crystal; symmetry; system; functional; result
Sc4Sb2PS; P2/m; neutral Sb vacancy (site 1 of 2), 32-atom cell, from the pure elements; r2SCAN meta-GGA; formation energy 2.7 eV
copper fluoride CuF3; C2/m, No. 12; two-dimensional (2D) nanosheet, thickness 1 layer; r2SCAN+D3(BJ); cleavage energy 0.2 J m⁻²
La2C2O; C2/c; -; HSE12s; calculated energy band gap 0.0 eV
W2S2SeTe; P3m1, No. 156; point defect v_S^{0} (site 1 of 4), supercell of 36 atoms; HSE06 hybrid DFT; calculated electronic gap between occupied and empty levels 0.052 eV